Computed values

With r2SCAN, we obtain for the 11 O atoms (those within 4 Å of the defect) at an O vacancy (charge +2; the missing O was bonded to 3 In and 1 Ga; nearest metals In at 2.3 Å, Ga at 2.4 Å, In at 2.6 Å, In at 2.8 Å and In at 3.8 Å) in amorphous InGaO_x (In/Ga = 1/1) (remark: not checked against measurements; a learned potential made the glass; without the cell's charged background, about 0.2 eV higher per unit of positive charge) a mean initial-state ΔEB(O 1s) relative to the same atoms with no defect of 0.24 eV.

With r2SCAN+rVV10, we obtain for the removal of one surface atom as W(g) on initially clean W(110) after adsorption of 4.7 S atoms per nm² (0.85 nm² slab cell) (remark: not checked against measurements; an upper bound) an energy required for removal at the least strongly held site found, any ligands being taken from the surface of 9.51 eV.